First-principles data

crystal	system	method	remark	initial-state C 1s core-level binding-energy shift relative to the perfect crystal, averaged over 2 atoms 3.4 Å from the defect center [eV]	initial-state Si 2p core-level binding-energy shift relative to the perfect crystal, averaged over 2 atoms 3.5 Å from the defect center [eV]	initial-state Si 2p core-level binding-energy shift relative to the perfect crystal, averaged over 2 atoms 3.8 Å from the defect center [eV]	initial-state C 1s core-level binding-energy shift relative to the perfect crystal, averaged over 2 atoms 3.9 Å from the defect center [eV]	initial-state C 1s core-level binding energy shift relative to the pristine crystal for an atom 4.0 Å from the defect center [eV]
4H-SiC	F-Be pair (FC–BeSi), 4H stacking, q = +1, on lattice sites C (4 × Si, d = 1.89 Å) and Si (4 × C, d = 1.89–1.90 Å)	DFT (r2SCAN)	such values missed their lab check	0.74	0.00	0.04	0.67	0.81